La2Pt2Cu (Immm); DFT (r2SCAN); EFG asymmetry (La) 0.28; platinum electric field gradient (V_zz) 39.5 ×10²¹ V/m²; EFG asymmetry (Pt) 0.30
Sr2Pt2Au (C2/c); DFT (r2SCAN); gold electric field gradient (V_zz) -25.7 ×10²¹ V/m²; EFG asymmetry (Au) 0.20; absolute value of the nuclear quadrupole coupling constant of gold 340 MHz; highest Au NQR frequency 171 MHz
GeSeS (P21/c); r²SCAN+SOC; n_i at 900 K 1.2e+15 cm⁻³
β-MnO2 (P42/mnm), at 300 K; r²SCAN+U; phonon frequency below which 50% of the heat is carried 152 1/cm; phonon frequency below which 90% of the heat is carried 314 1/cm
Y2Ir3Cu (R-3m); DFT (r2SCAN); iridium electric field gradient (V_zz) -23.8 ×10²¹ V/m²; EFG asymmetry (Ir) 0.71; absolute value of the nuclear quadrupole coupling constant of iridium 470 MHz; highest Ir NQR frequency 254 MHz
RbLaW2O8 (C2/m), Mg-on-La substitution (MgLa); r²SCAN with HSE06 band edges; E(3+/2+) - E_VBM 0.18 eV
CrZn2Al8 (C2/m); r²SCAN+SOC; magnetocrystalline anisotropy constant 0.032 MJ/m³; magnetic anisotropy energy (MAE) 0.034 meV per magnetic atom
ZrMo2O8 (C2/m), Zr antisite on the Mo site (ZrMo); r²SCAN+rVV10 with HSE06 band edges; number of singly occupied orbitals in the 0 charge state 0.00
BaCu2O2 (I41/amd), Ba antisite on the Cu site (BaCu); r²SCAN with HSE06 band edges (remark: further charges may be stable); E(+/0) - E_VBM 2.56 eV; E_CBM - E(+/0) 0.02 eV
Mn3Fe (Immm); DFT (r2SCAN); A_U 1.4
CuAu2Zn6 (C2/m); DFT (r2SCAN); absolute value of the nuclear quadrupole coupling constant of gold 43.8 MHz; highest Au NQR frequency 22.2 MHz
orthorhombic MnAl6; DFT (r2SCAN); Weiss constant θ -586 K
VZn3 on AlGaN2(000-1); r²SCAN with HSE06 band edges (remark: this method failed its lab check); E_F − E_v at the interface 1.42 eV
Hf2ON2 (P1), Nb-on-Hf substitution (NbHf), crystallographic site 1a located at 0.0, 0.51, 0.5; r²SCAN with HSE06 band edges (remark: further charges may be stable); ZPL energy for hole capture by the 0 charge state 2.76 eV; relaxation energy for hole capture in charge state 0 0.48 eV; average phonon energy for hole capture in charge state 0 77 meV; S (Huang–Rhys, lower bound) for h⁺ capture at q = 0 6.2; classical barrier for nonradiative hole capture in charge state 0 2.71 eV; PL band maximum ħω_max for radiative capture of a VBM hole in charge state 0 2.28 eV
K3Co2F7 (C2), for T = 300 K; r²SCAN+U; a-axis phonon thermal conductivity κ_ph 1.4 W/(m K); lattice contribution to the b-axis thermal conductivity 2.4 W/(m K); c-axis lattice thermal conductivity 2.4 W/(m K)
La4SbAs2 (Cmcm); r²SCAN+rVV10; absolute value of the nuclear quadrupole coupling constant of arsenic 10.0 MHz; highest As NQR frequency 5.51 MHz
CsAg2AuTe2 (C2/m), 197Au Mössbauer spectrum; r²SCAN+rVV10; QS(Au) -2.46 mm/s; gold electric field gradient (V_zz) -23.1 ×10²¹ V/m²; EFG asymmetry (Au) 0.16
Ca2MnCrO6 (P-1); r²SCAN+U; J_s 0.11 T
BaBi2O5 (Cmcm); r²SCAN+SOC (remark: The undoped crystal's own electrons and holes change the coefficient by 10 μV/K or more up to 10²⁰ per cm³ at 300 K, up to 10²¹ at 600 K and up to 10²¹ at 900 K, and the second set's often at heavier doping and lower temperature too. Those values, of which some even have their sign reversed, hang on the overlap, and on giving electrons and holes the same relaxation time. r2SCAN can close a real gap. HSE06 gives these bands no gap); 900 K thermoelectric power (TEP) without doping -8 uV/K
BaNb2O6 (Pbam), Nb self-interstitial (Nb(i)), at the defect's most favorable μ limit; r²SCAN with HSE06 band edges (remark: further charges may be stable); defect formation energy E^f for a mid-gap Fermi level -3.76 eV
Ca4GeN4 (P21/c), Sb-on-Ge substitution (SbGe), at the defect's most favorable μ limit; r²SCAN with HSE06 band edges (remark: further charges may be stable); formation energy E_f of the defect with charge +1 for a Fermi level at the top of the valence band 1.44 eV
YAm2O6 (Immm); hybrid DFT (HSE06); calculated band-gap energy 0.5 eV
CuMgVO4 (Cmcm), Cu antisite on the Mg site (Cu(Mg)), at the defect's most favorable μ limit; r²SCAN with HSE06 band edges; formation energy E_f of the defect with charge +1 for a Fermi level at the top of the valence band 0.23 eV; formation energy E_f of the defect with charge 0 for a Fermi level at the top of the valence band 0.12 eV
Cu5Au2Zn4 (C2/m); DFT (r2SCAN); gold electric field gradient (V_zz) 5.74 ×10²¹ V/m²; EFG asymmetry (Au) 0.88; absolute value of the nuclear quadrupole coupling constant of gold 75.9 MHz; highest Au NQR frequency 42.6 MHz
LaMgPt2Al (I-4m2); DFT (r2SCAN); platinum electric field gradient (V_zz) -21.2 ×10²¹ V/m²; EFG asymmetry (Pt) 0.97
Ti4Ir2Zn3 (C2/m), Ir-193 Mossbauer data; DFT (r2SCAN); QS(Ir) 1.63 mm/s; iridium electric field gradient (V_zz) 10.5 ×10²¹ V/m²; EFG asymmetry (Ir) 0.18
Co2IrO6 (P42/mnm); DFT (r2SCAN); lowest magnon velocity 9.9 km/s
AgHg2AlSe4 (I-42m), Se vacancy (VSe); DD-RSH-CAM (remark: further charges may be stable); E(2+/0) - E_VBM 0.91 eV; E_CBM - E(2+/0) 0.41 eV
glassy O-Zn-Sn (20 at.% Zn and 20 at.% Sn, balance O), Co interstitial defect (Co(i)), site-averaged; hybrid DFT (HSE06) (remark: this method missed its lab check; a learned potential made the glass; only 3 of 6 sites gave a value); vertical level position in the gap measured from E_V, charge change +1 to +2 1.39 eV; energy separation from the vertical +1 → +2 level up to the conduction band edge 1.08 eV
Rb2Cu2TiS4 (P42/mcm), using the r²SCAN-relaxed structure; G0W0 from r²SCAN, plus r²SCAN's shift by spin-orbit coupling; calculated direct gap E_g^dir 3.23 eV
K2Hg3IrO6 (C2/m); DFT (r2SCAN); absolute value of the nuclear quadrupole coupling constant of iridium 206 MHz; highest Ir NQR frequency 110 MHz
PdB2O4 (I-42d); DFT (r2SCAN); electron polaron mass 1.9 m0